Computed values

Cu2Pd4Ca (space group I4/mmm) was studied in r2SCAN meta-GGA, where its color coordinate L* equals 77, its CIE 1976 a* coordinate equals 0.00, its CIELAB yellow-blue coordinate b* equals 5 and its C* value in CIELAB color space equals 5. Within r2SCAN meta-GGA, Ir7Al (space group Fm-3m) is found to have a color coordinate L* of 87, a CIE 1976 a* coordinate of 1, a CIELAB yellow-blue coordinate b* of 0.00 and a C* value in CIELAB color space of 1. Y3Mg (space group Immm) was studied in r2SCAN meta-GGA, where its color coordinate L* equals 80, its CIE 1976 a* coordinate equals -1, its CIELAB yellow-blue coordinate b* equals 0.00 and its C* value in CIELAB color space equals 1. Within r2SCAN meta-GGA, WAlGe (space group I4mm) is found to have a color coordinate L* of 69, a CIE 1976 a* coordinate of 1, a CIELAB yellow-blue coordinate b* of -7 and a C* value in CIELAB color space of 7. Sn2In3AgSe8 (space group R3m) was studied in r2SCAN+rVV10, where its color coordinate L* equals 60, its CIE 1976 a* coordinate equals -2, its CIELAB yellow-blue coordinate b* equals -2 and its C* value in CIELAB color space equals 3. Within r2SCAN meta-GGA, Ca6Ga5 (space group Immm) is found to have a color coordinate L* of 77, a CIE 1976 a* coordinate of 8, a CIELAB yellow-blue coordinate b* of 0.00 and a C* value in CIELAB color space of 8. Within r2SCAN meta-GGA, In3Au3Ca (space group Pmmn) is found to have a color coordinate L* of 83, a CIE 1976 a* coordinate of 6, a CIELAB yellow-blue coordinate b* of -1 and a C* value in CIELAB color space of 6. Within r2SCAN meta-GGA, Al2Ga2Sr (space group I4/mmm) is found to have a color coordinate L* of 81, a CIE 1976 a* coordinate of -4, a CIELAB yellow-blue coordinate b* of -1 and a C* value in CIELAB color space of 4. Within r2SCAN meta-GGA, Al3Ir2NiZr2Sc (space group Amm2) is found to have a color coordinate L* of 79, a CIE 1976 a* coordinate of -5, a CIELAB yellow-blue coordinate b* of 3 and a C* value in CIELAB color space of 6. Sn6Nb6Sr (space group P6/mmm) was studied in r2SCAN meta-GGA, where its color coordinate L* equals 74, its CIE 1976 a* coordinate equals 3, its CIELAB yellow-blue coordinate b* equals 1 and its C* value in CIELAB color space equals 3. Within r2SCAN meta-GGA, AuCo2Ti (space group P4/mmm) is found to have a color coordinate L* of 85, a CIE 1976 a* coordinate of 0.00, a CIELAB yellow-blue coordinate b* of 1 and a C* value in CIELAB color space of 1. PtNi2Hf5 (space group Ibam) was studied in r2SCAN meta-GGA, where its color coordinate L* equals 78, its CIE 1976 a* coordinate equals 3, its CIELAB yellow-blue coordinate b* equals 6 and its C* value in CIELAB color space equals 6. Within r2SCAN meta-GGA, AgNi3Ca2Sb4 (space group P-4m2) is found to have a color coordinate L* of 64, a CIE 1976 a* coordinate of 11, a CIELAB yellow-blue coordinate b* of -9 and a C* value in CIELAB color space of 14. Cu3As (space group Pmmn) was studied in r2SCAN meta-GGA, where its color coordinate L* equals 83, its CIE 1976 a* coordinate equals -3, its CIELAB yellow-blue coordinate b* equals 3 and its C* value in CIELAB color space equals 4. FeMnSb (space group F-43m) was studied in r2SCAN meta-GGA, where its color coordinate L* equals 70, its CIE 1976 a* coordinate equals 1, its CIELAB yellow-blue coordinate b* equals 0.00 and its C* value in CIELAB color space equals 1. Within r2SCAN meta-GGA, Y2Au5Al8Si2 (space group Cmmm) is found to have a color coordinate L* of 72, a CIE 1976 a* coordinate of 9, a CIELAB yellow-blue coordinate b* of 6 and a C* value in CIELAB color space of 10.